Simulation summary

ωB97X-D3(BJ) predicts that the RhF6 + N2H4 → Rh(NH2NH)F5 + HF protolysis transition state in the gas phase (quartet path) has a H-F distance (forming bond) of 0.97 Å and a H-F Mayer bond order (forming bond) of 0.85. r²SCAN+rVV10//rev-vdW-DF2 gives *Ni(PF3) → *Ni + *PF3 on NiSi(111), Ni/Si-terminated (remark: this method puts whole depositions too far uphill) a reaction energy (each species adsorbed separately) of 0.88 eV.